Computed values

| Crystal | Space group | System | Method | Remark | Result | experiment |
|---|---|---|---|---|---|---|
| Cd2AsP3 | C2, No. 5 | neutral Vac_As center, 24-atom supercell, referenced to the pure elements | DFT (PBEsol) | - | E_f 1.9 eV | - |
| beta-tritin tetranitride | - | neutral O_i center, supercell of 28 atoms, under nitrogen-rich conditions | r2SCAN+rVV10 | doubtful: it includes the strain energy of another functional's geometry | E_f 0.1 eV | - |
| In3GaS4 | P3m1, No. 156 | Cd_In center (site 1 of 3), 1/12 substitution | PBE+D3(BJ) | - | a 3.822 Å; unit-cell edge length c 15.79 Å; average distance from the dopant site to its 4 nearest neighbors 2.581 Å; per-atom volume change ΔV/V_0 -1.030 % | - |
| (001)-oriented C54 titanium disilicide surface | Fddd, No. 70 | film 10.6 angstroms in thickness | PET-OMAD-S (machine-learned potential) | - | E_surf 2.1 J/m^2 | - |
| Cs2O | R-3m | (11-20) surface, 6.4 Å film | r2SCAN meta-GGA | - | valence band maximum below the vacuum level 2.2 eV | - |
| GaAlO3 | R-3, No. 148 | Si_Ga center, 1/8 substitution | DFT (PBE) | - | substitution energy E_sub 0.9 eV | - |
| (11-20)-oriented MgZnO2 surface | R-3m, No. 166 | film 7.5 angstroms in thickness | DFT (PBE) | - | E_vac − E_CBM 3.4 eV | - |
| NiFe | P4/nmm | (110) surface, 5.3 Å film | DFT-LDA | doubtful: it includes the strain energy of another functional's geometry | E_surf 3.2 J/m^2 | - |
| (110)-oriented HfTaC2 surface | P4/mmm, No. 123 | film 4.6 angstroms in thickness | BLYP | - | DOS within ~0.2 eV of E_F 0.283 states/eV per atom | - |
| (001)-oriented diamond cubic elemental silicon surface | Fd-3m, No. 227 | H-passivated thin film, t = 9.5 Å | DFT (PBEsol) | - | valence band maximum below the vacuum level 5.1 eV | - |
| (10-10)-oriented Al5GaN6 surface | P31m, No. 157 | film 9.4 angstroms in thickness | DFT (PBEsol) | - | E_vac − E_CBM 3.1 eV | - |
| scandium(III) nitride | I4/mmm, No. 139 | neutral H_i center, 32-atom supercell at +1.6% (001) epitaxial strain | DFT (PBEsol) | - | maximum displacement of a host atom from its unrelaxed position 0.137 Å | - |
| Cd4ZnTe5 | Cm | neutral Cd vacancy (site 4 of 4), 30-atom cell | r2SCAN meta-GGA | - | average outward relaxation of the first-neighbor shell around the defect -0.228 Å; maximum displacement of a host atom from its unrelaxed position 0.260 Å | - |
| PtSSe | P3m1, No. 156 | freestanding sheet, 2 ML | rev-vdW-DF2 | doubtful | valence band maximum below the vacuum level 4.9 eV | - |
| SnSi9Ge2 | Fmm2, No. 42 | - | PET-MAD-S 1.6 (machine-learned potential) | - | longitudinal sound velocity v_l (polycrystalline) 6.341 km/s; transverse acoustic velocity v_T in polycrystalline form 3.543 km/s; Debye temperature (elastic) 414.0 K | - |
| corundum-type In2O3 | R-3c | (0001) surface, 4.9 Å film | RPBE | - | valence band maximum below the vacuum level 5.5 eV | In2O3 (Ia-3): ionisation energy = 8.15 eV |
| Sn5Ge11 | Pmm2 | neutral Sn vacancy (site 1 of 3), 32-atom cell, Sn-rich | PET-OMat-S (machine-learned potential) | - | E_f 2.3 eV | - |
| (001)-oriented AuTeI surface | P2_1/c, No. 14 | film 7.1 angstroms in thickness | r2SCAN meta-GGA | - | E_vac − E_CBM 4.7 eV | - |
| NbWAl6 | P4/mmm | neutral Nb vacancy, 32-atom cell, from the pure elements | SevenNet-0 (machine-learned potential) | - | E_f 1.8 eV | - |
| Cd2TiSnO6 | R3 | In substituting for Cd (site 1 of 2), 1 in 8 | SCAN | doubtful: it includes the strain energy of another functional's geometry | substitution energy E_sub 0.2 eV | - |
| Hf2S | P63/mmc | neutral S vacancy, 24-atom cell, Hf-rich | MACE-MPA-0 (machine-learned potential) | - | E_f 1.0 eV | - |
| TaWN2 | P3m1 | (11-20) surface, 9.1 Å film | DFT-LDA | - | work function φ 4.3 eV | - |
| (100)-oriented Ga4AlAs5 surface | I-4, No. 82 | film 9.0 angstroms in thickness | DFT (PBE) | - | calculated minimum direct band gap 1.019 eV | Al0.2Ga0.8As (alloy, F-43m): band gap = 1.7 eV (film, host layers of quantum well solar cell) |
| Sb3In2 | P-3m1 | - | PET-OMAD-S (machine-learned potential) | doubtful: it relaxed to a cell whose proportions differ from the given one's by over 8% | average volume per atom 29 A^3/atom | - |